Calculated properties

PET-OMAD-S (machine-learned potential) run on Ag2IrSc4Zn (R-3m, no. 166) finished: C44 = 33.34 GPa, VRH Poisson's ratio = 0.326, longitudinal wave velocity of the polycrystalline aggregate = 4.533 km s⁻¹, polycrystalline shear wave velocity = 2.303 km s⁻¹, Debye characteristic temperature from elastic data = 292.9 K
MACE-MPA-0 (machine-learned potential) run on ordered ZrW0.5Mo0.5 (P4mm, no. 99) finished: C44 = 53.97 GPa, VRH Poisson's ratio = 0.359, longitudinal wave velocity of the polycrystalline aggregate = 4.649 km s⁻¹, polycrystalline shear wave velocity = 2.178 km s⁻¹, Debye characteristic temperature from elastic data = 272.6 K
MACE-MPA-0 (machine-learned potential) run on Li5PTe (P4/mmm) finished: C44 = 42.75 GPa, VRH Poisson's ratio = 0.224, longitudinal wave velocity of the polycrystalline aggregate = 5.362 km s⁻¹, polycrystalline shear wave velocity = 3.199 km s⁻¹, Debye characteristic temperature from elastic data = 407.3 K
PET-OMat-S (machine-learned potential) run on BCIn2Ir2Rh4 (I4/mmm, no. 139) finished: C44 = 78.88 GPa, VRH Poisson's ratio = 0.319, longitudinal wave velocity of the polycrystalline aggregate = 5.158 km s⁻¹, polycrystalline shear wave velocity = 2.657 km s⁻¹, Debye characteristic temperature from elastic data = 365.9 K